Simulation summary

Formula & Space group & Functional & Result \\
\hline
C4H6AgN3 & Pna21, #33 & r2SCAN+rVV10 & nearest neighbours (C–H) 1.08 Å; nearest neighbours (C–N) 1.32 Å; nearest neighbours (Ag–N) 2.12 Å \\
Cs$_{2}$K$_{2}$ZnSb$_{2}$ & R$\bar{3}$m & HSE & calculated band gap 1.40 eV \\